Simulation summary

According to DFT-r2SCAN, ordered Si0.4375Ge0.5625 (P3m1) (uniaxial [0001] strain of +1.6%) has an atomic volume of 21.8 Å^3/atom.

At the rMS-RPBEl level, Si2GeAl (Cm) (on the lattice of Si2GeSn) shows a density of states within about 0.2 eV of the Fermi energy of 0.361 states/eV per atom and a ⟨vF⟩ of 7.985 10⁵ m/s.

At the DFT-HSE06 level, Cs2KYCl6 (Fm-3m) (lattice fixed to that of Cs2KScCl6) shows a calculated Eg (direct) of 6.687 eV.

According to DFT-r2SCAN, HfZr5Ga3N3 (Cm) has a density of states within about 0.4 eV of the Fermi energy of 0.363 states/eV per atom.

At the DFT-r2SCAN level, Hf2AsTe2 (C2/m) shows a density of states within about 0.4 eV of the Fermi energy of 0.303 states/eV per atom.

According to DFT-PBEsol, BeZn4S3Te2 (R3m) ((10-10) plane strained biaxially by +2%) (remark: without LO-TO splitting) has a highest-frequency Γ mode without LO–TO splitting of 487 1/cm.

According to DFT-HSE06, CsBaF3 (R3c) has a wavenumber of the lowest-lying optical phonon at the Brillouin zone centre (negative if imaginary) of 46.23 1/cm.

According to DFT-r2SCAN, Cs3RbAu2As2 (Pm) has an avg. NN distance at the As site (2 neighbors) of 2.501 Å.

At the DFT-PBEsol level, Al3P2As (C222) shows a mh* (harmonic average over directions) of 0.305 m₀, a G_VRH of 43.61 GPa, a Hill Young's modulus EH of 111.1 GPa, a Poisson's ratio (Hill) of 0.274 and a Vickers hardness (empirical model) of 6.585 GPa.

According to DFT-r2SCAN, GeMoO4 (I41md) has a net magnetic moment μ of 0.33 Bohr magnetons per atom.

At the DFT-PBEsol level, ordered Hg0.2Zn0.8Se0.8Te0.2 (Imm2) shows a CBM effective mass of 0.05 m₀.

According to DFT (LDA), HfZr2CN2 (Imm2) has a calculated Eg of 0.00 eV.

At the vdW-DF-cx level, Mg2ZrS3O (Cm) shows an atomic volume of 20.3 Å^3/atom.

At the DFT-HSE06 level, BaPtWO6 (P312) shows a calculated Eg of 3.33 eV.

According to PBEsol0, SrFe2O6 (P-31m) (remark: not the ground state) has a net magnetic moment μ of 0.67 Bohr magnetons per atom.

According to PBEsol+D3(BJ), ordered Cd0.75Zn0.25S0.5Te0.5 (R3m) has an atomic volume of 26.6 Å^3/atom.